Q: What does r2SCAN give for a hafnium atom occupying a silicon lattice site in moly disilicide (I4/mmm, no. 139) (remark: not checked against measurements)?
A: The defect formation energy relative to the lowest-energy Hf site at the Mo-rich limit where a native defect becomes spontaneous is 0.00 eV, the defect formation energy relative to the lowest-energy Hf site at the Si-rich limit where a native defect becomes spontaneous is 5.69 eV and the relative formation energy of Hf (most stable site = 0) at chemical potentials midway between the two limits is 1.26 eV.

Task: estimate the RPBE result for interstitial Hf in CoSi2 (Fm-3m) (remark: not checked against measurements).
Answer: defect formation energy relative to the lowest-energy Hf site at the Co-rich limit where a native defect becomes spontaneous 0.14 eV, defect formation energy relative to the lowest-energy Hf site at the Si-rich limit where a native defect becomes spontaneous 0.00 eV and relative formation energy of Hf (most stable site = 0) at chemical potentials midway between the two limits 0.00 eV

Q: What does RPBE give for a hafnium atom occupying a silicon lattice site in cobalt monosilicide (P2_13, no. 198) (remark: not checked against measurements)?
A: The defect formation energy relative to the lowest-energy Hf site at the Co-rich limit where a native defect becomes spontaneous is 0.00 eV, the defect formation energy relative to the lowest-energy Hf site at the Si-rich limit where a native defect becomes spontaneous is 0.00 eV and the relative formation energy of Hf (most stable site = 0) at chemical potentials midway between the two limits is 0.00 eV.

Q: What does RPBE give for a hafnium atom occupying a ruthenium lattice site in ruthenium monoaluminide (Pm-3m, no. 221) (remark: not checked against measurements; may not be converged with the cell's size)?
A: The defect formation energy relative to the lowest-energy Hf site at the Ru-rich limit where a native defect becomes spontaneous is 2.53 eV, the defect formation energy relative to the lowest-energy Hf site at the Al-rich limit where a native defect becomes spontaneous is 0.45 eV and the relative formation energy of Hf (most stable site = 0) at chemical potentials midway between the two limits is 1.49 eV.